Crystal & Space group & System & Theory & Remark & Result & experiment \\
\hline
FeB & Cmcm & (100) surface, 7.1 Å film & DFT-r2SCAN & doubtful & work function 4.55 eV & FeB (Pnma): work function 3.6 eV \\
monoclinic niobium disulfide (NbS₂) & #8 & - & HSE06+D3(BJ) & - & volume 18.1 Å³ per atom & - \\